Calculated properties

## LaCuSnS3 (P21/m)
r²SCAN results
band centre from the valence band top (filled shells, Sn 5s): -6.00 eV
electrons per atom (filled shells, Sn 5p): 1.5
electrons per atom (filled shells, S 3p): 4.7
band centre from the valence band top (filled shells, S 3p): -3.28 eV

## Ba₂CuO₂F (R3̄m)
r²SCAN results
hole mass (in the ab plane): 8.9 m_e

## TaPtAl (I4mm)
r²SCAN results
states at Fermi level with spin-orbit coupling: 0.33 per eV per atom
cohesive energy with spin-orbit coupling: 6.13 eV/atom

## SrRuPdGe₂ (I4̄m2)
r²SCAN results
permittivity at 633 nm (ε1): 2.5
permittivity at 633 nm (ε2): 15